DFT results

wurtzite GaN with Lu on 8.33% of the cation sites ((0001) film at +2% biaxial strain, one quasi-random Ga44Lu4N48 cell, lowest unconstrained path found for polarization reversal in 48 formula units) was studied in PBEsol (remark: not checked against measurements), where its polarization reversal barrier equals 92.0 meV per formula unit.
Within PBEsol, wurtzite Al₀.₈₃Sc₀.₁₇N alloyed with La at 16.7% of the cation sites (stress-free, one Al₃₂Sc₈La₈N₄₈ SQS, homogeneous ferroelectric reversal along the path through the layered-hexagonal nonpolar reference) (remark: not checked against measurements) is found to have a polarization reversal barrier of 173.8 meV per formula unit, an energy of the switched state relative to the initial state, with the dopant sites unchanged of -19.8 meV per formula unit and a Psp (half the switching charge along c) of 107.2 μC/cm².
Within r²SCAN+rVV10, the polar Pca2₁ phase of Hf₀.₅Zr₀.₅O₂ with 6.25 cat.% Ce ((111) film, biaxial strain ε = +2%, one Hf₁₅Zr₁₅Ce₂O₆₄ quasirandom cell, lowest-lying unconstrained +P to −P path found, 32 f.u.) (remark: not checked against measurements; the saddle is unconfirmed) is found to have a polarization reversal barrier of 24.3 meV per formula unit.
polar orthorhombic (Pca21) HfO2 with Gd on 3.12% of the cation sites and Ta on 3.12% of the cation sites (stress-free, one quasi-random Hf30GdTaO64 cell, uniform polarization reversal through the tetragonal structure) was studied in r²SCAN+rVV10 (remark: not checked against measurements), where its polarization reversal barrier equals 77.3 meV per formula unit, its energy of the switched state relative to the initial state, with the dopant sites unchanged equals -2.2 meV per formula unit and its Psp (half the switching charge along c) equals 53.8 μC/cm².
vacancy-compensated 12.5 cation% La-doped ZrO₂ in the polar Pca21 structure (3.12% of O sites vacant, layer-by-layer dopant filling of adjoining cation planes stacked along a) (zero stress, Zr₂₈La₄O₆₂ supercell, lowest-energy unconstrained polarization switching path found for 32 formula units) was studied in r²SCAN (remark: not checked against measurements; a more distorted form of the stress-free polar phase is lower), where its polarization reversal barrier equals 66.0 meV per formula unit.
Y-doped polar orthorhombic ZrO₂ (Pca2₁) with Y on 6.25% of cation sites and charge-compensating vacancies on 1.56% of O sites ((001) epitaxial film, biaxial strain of -2%, alloy modelled by one Zr₃₀Y₂O₆₃ SQS, spatially uniform switching by oxygen transit through the metal planes, via Pbcm) was studied in PBEsol (remark: not checked against measurements), where its polarization reversal barrier equals 120.4 meV per formula unit, its energy of the switched state relative to the initial state, with the dopant sites unchanged equals 1.9 meV per formula unit and its Psp (half the switching charge along c) equals 65.9 μC/cm².
Y-doped polar orthorhombic ZrO₂ (Pca2₁) with Y on 6.25% of cation sites and charge-compensating vacancies on 1.56% of O sites (zero stress, single Zr₃₀Y₂O₆₃ SQS, homogeneous polarization switching via the tetragonal phase) was studied in r²SCAN+rVV10 (remark: not checked against measurements), where its polarization reversal barrier equals 30.8 meV per formula unit and its energy of the switched state relative to the initial state, with the dopant sites unchanged equals 14.2 meV per formula unit.
wurtzite AlN alloyed with Sc at 33.3% of the cation sites ((0001) layer under equibiaxial strain of -1%, one Al₃₂Sc₁₆N₄₈ special quasi-random cell, domain-wall-free polarity inversion through the h-BN-like layered structure) was studied in PBEsol (remark: not checked against measurements), where its polarization reversal barrier equals 253.0 meV per formula unit and its energy of the switched state relative to the initial state, with the dopant sites unchanged equals 1.2 meV per formula unit.
calcium- and hafnium-codoped wurtzite AlN, with 12.5% and 12.5% of cation sites occupied, respectively (unstressed, one Al₃₆Ca₆Hf₆N₄₈ SQS, +P to −P along the lowest unconstrained path located, 48 f.u. switched) was studied in HSE06 on r²SCAN+rVV10 geometries (remark: not checked against measurements), where its polarization reversal barrier equals 58.5 meV per formula unit.
Within r²SCAN+rVV10, polar orthorhombic (Pca21) HfO2 with Ti on 25% of the cation sites (stress-free, one quasi-random Hf24Ti8O64 cell, uniform polarization reversal through the tetragonal structure) (remark: not checked against measurements; the tetragonal structure is no minimum here, so the path may pass by others) is found to have a polarization reversal barrier of 51.4 meV per formula unit, an energy of the switched state relative to the initial state, with the dopant sites unchanged of -7.5 meV per formula unit and a Psp (half the switching charge along c) of 53.2 μC/cm².
Within HSE06 on r²SCAN+rVV10 geometries, Pca2_1 ZrO₂:Ce (12.5% of cation sites) with the dopants placed in successive adjacent cation planes perpendicular to the polar phase's c axis (stress-free Zr₂₈Ce₄O₆₄ supercell, uniform polarization switching through the Pbcm phase, oxygen passing through the cation planes) (remark: not checked against measurements) is found to have a polarization reversal barrier of 164.5 meV per formula unit.
wurtzite GaN alloyed with In at 25% of the cation sites (unstressed, one Ga₃₆In₁₂N₄₈ SQS, +P to −P along the lowest unconstrained path located, 48 f.u. switched) was studied in LDA (remark: not checked against measurements), where its polarization reversal barrier equals 115.6 meV per formula unit.
Zn₀.₆₇Mg₀.₃₃O (wurtzite), Sn content 2.08% of cation sites, compensating cation vacancies 2.08% of cation sites (stress-free, one Zn₃₀Mg₁₆SnO₄₈ SQS, homogeneous ferroelectric reversal along the path through the layered-hexagonal nonpolar reference) was studied in HSE06 on r²SCAN+rVV10 geometries (remark: not checked against measurements), where its polarization reversal barrier equals 35.3 meV per formula unit.
gadolinium- and scandium-doped Pca2_1 HfO₂ with the two dopants on 6.25% and 6.25% of the cation sites respectively and 3.12% of the O sites vacant for charge compensation (zero stress, single Hf₂₈Gd₂Sc₂O₆₂ SQS, homogeneous polarization switching via the tetragonal phase) was studied in LDA (remark: not checked against measurements), where its polarization reversal barrier equals 39.0 meV per formula unit, its energy of the switched state relative to the initial state, with the dopant sites unchanged equals 20.9 meV per formula unit and its Psp (half the switching charge along c) equals 46.8 μC/cm².
polar orthorhombic (Pca21) ZrO2 with Sn on 3.12% of the cation sites and uncompensated vacancies on 3.12% of the O sites (stress-free, one quasi-random Zr31SnO62 cell, uniform polarization reversal with the polar and spacer layers swapping roles) was studied in r²SCAN+rVV10 (remark: not checked against measurements), where its polarization reversal barrier equals 30.7 meV per formula unit, its energy of the switched state relative to the initial state, with the dopant sites unchanged equals -0.1 meV per formula unit and its Psp (half the switching charge along c) equals 51.5 μC/cm².
Within PBEsol, Gd-doped polar orthorhombic Hf₀.₅Zr₀.₅O₂ (Pca2₁) with Gd on 6.25% of cation sites and charge-compensating vacancies on 1.56% of O sites ((111) epitaxial film, biaxial strain of 0%, alloy modelled by one Hf₁₅Zr₁₅Gd₂O₆₃ SQS, spatially uniform switching by oxygen transit through the metal planes, via Pbcm) (remark: not checked against measurements) is found to have a polarization reversal barrier of 145.6 meV per formula unit, an energy of the switched state relative to the initial state, with the dopant sites unchanged of 3.7 meV per formula unit and a Psp (half the switching charge along c) of 66.2 μC/cm².
Within r²SCAN, wurtzite Zn0.67Mg0.33O with Na on 4.17% of the cation sites and compensating vacancies on 2.08% of the O sites (stress-free, one quasi-random Zn30Mg16Na2O47 cell, lowest unconstrained path found for polarization reversal in 48 formula units) (remark: not checked against measurements; its saddle is one of uniform reversal) is found to have a polarization reversal barrier of 46.2 meV per formula unit.
Within LDA, wurtzite GaN alloyed with Sc at 58.3% of the cation sites (stress-free, one Sc₂₈Ga₂₀N₄₈ SQS, homogeneous ferroelectric reversal along the path through the layered-hexagonal nonpolar reference) (remark: not checked against measurements) is found to have a polarization reversal barrier of 17.2 meV per formula unit and an energy of the switched state relative to the initial state, with the dopant sites unchanged of 2.1 meV per formula unit.
polar orthorhombic (Pca21) Hf0.5Zr0.5O2 with Ge on 6.25% of the cation sites ((111) film at -2% biaxial strain, one quasi-random Hf15Zr15Ge2O64 cell, uniform polarization reversal through the tetragonal structure) was studied in r²SCAN+rVV10 (remark: not checked against measurements; the path passes a structure below both polar states; the tetragonal structure is distorted), where its polarization reversal barrier equals 18.1 meV per formula unit.
Sc-doped polar orthorhombic ZrO₂ (Pca2₁) with Sc on 6.25% of cation sites and charge-compensating vacancies on 1.56% of O sites (Zr₃₀Sc₂O₆₃ SQS (one configuration), (111) film strained biaxially by 0%, collective polarization reversal, o-t-o path) was studied in LDA (remark: not checked against measurements), where its polarization reversal barrier equals 26.1 meV per formula unit, its energy of the switched state relative to the initial state, with the dopant sites unchanged equals 3.9 meV per formula unit and its Psp (half the switching charge along c) equals 51.9 μC/cm².
Within r²SCAN, Pca2₁ ZrO₂ with an uncompensated oxygen-vacancy concentration of 3.12% of the O sublattice (tetragonal-phase-mediated homogeneous ferroelectric switching, Zr₃₂O₆₂ supercell, zero external stress) (remark: not checked against measurements) is found to have a polarization reversal barrier of 42.0 meV per formula unit, an energy of the switched state relative to the initial state, with the dopant sites unchanged of 0.1 meV per formula unit and a Psp (half the switching charge along c) of 53.7 μC/cm².
polar orthorhombic (Pca21) ZrO2 with Ge on 6.25% of the cation sites ((001) film at 0% biaxial strain, one quasi-random Zr30Ge2O64 cell, lowest unconstrained path found for polarization reversal in 32 formula units) was studied in LDA (remark: not checked against measurements), where its polarization reversal barrier equals 7.4 meV per formula unit.
Pca2₁ HfO₂ with La on 12.5% and Mo on 6.25% of the cation sites (unstressed, one Hf₂₆La₄Mo₂O₆₄ SQS, +P to −P along the lowest unconstrained path located, 32 f.u. switched) was studied in LDA (remark: not checked against measurements; the path passes a structure below both polar states), where its polarization reversal barrier equals 16.5 meV per formula unit.
vacancy-compensated 12.5 cation% Y-doped ZrO₂ in the polar Pca21 structure (3.12% of O sites vacant, layer-by-layer dopant filling of adjoining cation planes stacked along a) (tetragonal-phase-mediated homogeneous ferroelectric switching, Zr₂₈Y₄O₆₂ supercell, zero external stress) was studied in r²SCAN+rVV10 (remark: not checked against measurements; the polar phase is strongly distorted; includes an atom's hop to another site), where its polarization reversal barrier equals 12.4 meV per formula unit and its energy of the switched state relative to the initial state, with the dopant sites unchanged equals 0.0 meV per formula unit.